First-principles data

crystal	space group	case	method	remark	result
ZrTi2V3C6	C2/m	Mo substituting for Ti, 1 in 4	PBEsol	doubtful: it relaxed to a cell whose proportions differ from the given one's by over 8%	substitutional energy 1.7 eV
Y2ScC	C2/c	-	r2SCAN+SOC	-	electronic DOS in a window of about ±0.4 eV centered on the Fermi energy 1.000 states/eV per atom; ΔE_mix vs. Immm Y3C and Immm Sc3C 33.96 meV/atom
Y5AsSb4 (100)	I4/mmm	film thickness 4.3 Å	r²SCAN	-	ionisation energy 4.4 eV
Ru3Ir (100)	Pmmn	film thickness 6.4 Å	MS-B86bl	doubtful	electronic DOS in a window of about ±0.2 eV centered on the Fermi energy 1.226 states/eV per atom
YBiSe	P4/nmm	(100) surface, 4.2 Å film	HSE06	doubtful: it includes the strain energy of another functional's geometry	surface energy per unit area 0.2 J/m2
In3GaSb4	C2	Te substituting for Sb (site 1 of 2), 1 in 12	HSE06	-	electronic DOS in a window of about ±0.4 eV centered on the Fermi energy 0.356 states/eV per atom
Ba2PdSn6 (10-10)	P-3m1	film thickness 11.9 Å	r2SCAN+SOC	-	surface energy per unit area 0.4 J/m2
YMnC2	P63/mmc	phosphorus at the carbon position (P_C), 1-in-16 replacement	PBEsol+DMFT	-	maximum dynamically screened moment of a d shell in the paramagnetic state 2.384 μB; largest unscreened (instantaneous) d-shell local moment 2.865 μB
Fe5Ga2Al	I4/mmm	-	PBEsol	-	K_0 182 GPa
Bi3AsSe3O4	Amm2	-	r²SCAN	doubtful	effective mass of electrons 0.42 m₀
HfZr2Ti2N5	I4mm	neutral titanium vacancy defect (Vac_Ti) (site 1 of 2), supercell size: 50 atoms, reference: pure elements	HSE06	doubtful: it includes the strain energy of another functional's geometry	formation energy 1.8 eV
Ga8TeSe3S4	Cm	-	r²SCAN	doubtful: it includes the strain energy of another functional's geometry	formation energy per atom -0.7 eV atom⁻¹
ZrNiSi	P63mc	-	r²SCAN	-	electronic DOS in a window of about ±0.2 eV centered on the Fermi energy 0.240 states/eV per atom
La2Pd4Ge3As	P4mm	-	v2-sregTM	-	electronic DOS in a window of about ±0.4 eV centered on the Fermi energy 0.507 states/eV per atom
Y2Pt3CuGa4	P-4m2	neutral yttrium self-interstitial (Y_i), 30 atoms per supercell	HSE06	-	electronic DOS in a window of about ±0.4 eV centered on the Fermi energy 0.379 states/eV per atom
Li2YO6I	R-3	(11-20) surface, 5.1 Å film	SevenNet-l3i5 (machine-learned potential)	-	surface energy per unit area 1.1 J/m2
LuBiO3 (11-20)	R3c	film thickness 5.9 Å	r2SCAN+D4	-	surface energy per unit area 0.9 J/m2
Ga2AlP2Sb (100)	Imm2	film thickness 8.0 Å	HSE06	-	calculated band gap E_g 1.8 eV
HfGe4SiN8	R3m	neutral nitrogen vacancy defect (Vac_N) (next to 4 Ge), 28 atoms per supercell	r²SCAN	-	mean radial shift ⟨Δr⟩ of the defect's first neighbours (negative if inward) 0.020 Å; maximum host-atom displacement 0.076 Å
ScV2Ga4 (101)	I4/mmm	film thickness 4.0 Å	r²SCAN	-	work function φ 4.7 eV
HfZr5FeNi	Fmm2	-	r²SCAN	-	electronic DOS in a window of about ±0.4 eV centered on the Fermi energy 0.944 states/eV per atom; spin polarization near the Fermi level -10.50 %; maximum local spin moment 1.336 μB
Ta7VCr2Mn2	I4mm	-	r²SCAN	-	crystallographic density D_x 13.86 g cm⁻³; average nearest-neighbor distance ⟨d_NN⟩ 2.636 Å; unit cell dimension a 4.361 Å; c lattice constant 19.30 Å; average nearest-neighbor distance around V (CN = 14) 2.880 Å; average nearest-neighbor distance around Ta (CN = 14) 2.906 Å
ThSe	-	(110) film, about 10 Å thick, with La for the outermost Th	r²SCAN	-	electronic DOS in a window of about ±0.2 eV centered on the Fermi energy 0.607 states/eV per atom
Mg2TiIn3S8	R-3m	neutral Mg vacancy, 28-atom cell, from the pure elements	r2SCAN+rVV10	-	formation energy 3.2 eV